Computed values

Q: What does r²SCAN give for AlC4Hf3 (Pm-3m)?
A: The ratio of the two largest principal plasma energies (smaller/larger) is 1, the total solar absorptance of a smooth, flat surface is 46 %, the luminous transmittance in daylight (10 nm film) is 41 %, the Q_LSP (−ε′/ε″) at 532 nm is 0.00, the reflectivity at 532 nm is 39 % and the polarization-dependent reflectance difference (532 nm) is 0 points.

Q: What does r²SCAN give for NiO9Os2Sr3 (P-3m1)?
A: The volume is 12 Å³/atom.

Task: estimate the r²SCAN result for Na2Mn3O7 (P-1).
Answer: density 3.98 g/cm3, energy relative to competing phases -63 meV atom⁻¹ and atomization energy per atom 4.71 eV per atom

Q: What does r2SCAN+rVV10 give for Bi5CuS8 (C2)?
A: The density is 6.69 g/cm3, the energy relative to competing phases is 10 meV atom⁻¹ and the atomization energy per atom is 3.38 eV per atom.

Task: estimate the phonons at Γ and the response to a field (r2SCAN) result for Al2Si2O7 (C2/c).
Answer: AMSET input static dielectric constant ε0 6.4 and effective polar-optical-phonon (POP) energy 92 meV

Q: What does r2SCAN+rVV10 give for AgS3SrY (C2/m)?
A: The compression modulus is 67 GPa.

Q: What does r²SCAN give for Cu2InAlS4 (I-4)?
A: The G is 32 GPa and the modulus of elasticity is 84 GPa.

Task: estimate the strained cells' stresses (r2SCAN+U) result for tetragonal O3PbTi (P4mm).
Answer: longitudinal elastic constant supplied to AMSET 129 GPa

Task: estimate the r²SCAN result for O4PbSr2 (Pbam).
Answer: net magnetic moment μ 0.0 μ_B/atom

Task: estimate the r²SCAN result for the CaP(10-10) surface (P-62m).
Answer: surface energy σ 1.1 J/m^2

Task: estimate the r2SCAN+rVV10 result for the AsNiTa2(11-2) surface (P21/m) (no spin).
Answer: workfunction 4.5 eV

Task: estimate the r²SCAN result for the Ga16Hf6Rh7(210) surface (Fm-3m).
Answer: surface energy σ 1.6 J/m^2